Computed values

c-elemental silicon, pair made of an interstitial Ni atom and a substitutional Ga dopant (Ni_i–Ga_Si), net spin 1 μB at charge 0 and 0 μB at charge -1 | HSE (remark: such values missed their lab check) | reorganisation energy λ for q = 0, starting at the q = -1 equilibrium geometry: 0.11 eV | dimensionless Huang–Rhys coupling constant S for the defect relaxing in charge state 0 from its charge -1 geometry: 7.4 | effective vibrational energy ħΩ of the charge 0 state along the 0/-1 configuration coordinate: 15 meV | reorganisation energy λ for q = -1, starting at the q = 0 equilibrium geometry: 0.11 eV | dimensionless Huang–Rhys coupling constant S for the defect relaxing in charge state -1 from its charge 0 geometry: 7.3 | effective vibrational energy ħΩ of the charge -1 state along the 0/-1 configuration coordinate: 15 meV
alpha-aluminum(III) oxide, pair made of an interstitial H atom and F incorporated on the O sublattice (H_i–F_O), net spin 1 μB at charge +1 and 0 μB at charge 0 | HSE (remark: one charge is never the lowest (negative U); such values missed their lab check) | reorganisation energy λ for q = +1, starting at the q = 0 equilibrium geometry: 3.02 eV | reorganisation energy λ for q = 0, starting at the q = +1 equilibrium geometry: 2.68 eV
zinc blende gallium monoarsenide [F-43m, #216], Zr incorporated on the Ga sublattice (Zr_Ga), net spin 0 μB at charge +1 and 1 μB at charge 0 | DD-r²SCAN (remark: such values missed their lab check) | reorganisation energy λ for q = +1, starting at the q = 0 equilibrium geometry: 0.09 eV | dimensionless Huang–Rhys coupling constant S for the defect relaxing in charge state +1 from its charge 0 geometry: 4.2 | effective vibrational energy ħΩ of the charge +1 state along the +1/0 configuration coordinate: 19 meV | reorganisation energy λ for q = 0, starting at the q = +1 equilibrium geometry: 0.09 eV | dimensionless Huang–Rhys coupling constant S for the defect relaxing in charge state 0 from its charge +1 geometry: 4.1 | effective vibrational energy ħΩ of the charge 0 state along the +1/0 configuration coordinate: 19 meV
HfZrO4 [Pc], F on O's site next to interstitial H, on the O site with 1 Hf + 2 Zr neighbours at a mean 2.11 Å, net spin 0 μB at charge 0 and 1 μB at charge -1 | HSE (remark: one charge is never the lowest (negative U); such values missed their lab check) | reorganisation energy λ for q = 0, starting at the q = -1 equilibrium geometry: 0.90 eV | dimensionless Huang–Rhys coupling constant S for the defect relaxing in charge state 0 from its charge -1 geometry: 28 | effective vibrational energy ħΩ of the charge 0 state along the 0/-1 configuration coordinate: 25 meV | effective vibrational energy ħΩ of the charge -1 state along the 0/-1 configuration coordinate: 25 meV